Simulation summary

formula	case	functional	zero-point energy [eV]
gaseous ZrCl2Br⁺	singlet, cation of: bromodichlorozirconium	ωB97X-D3(BJ)	0.099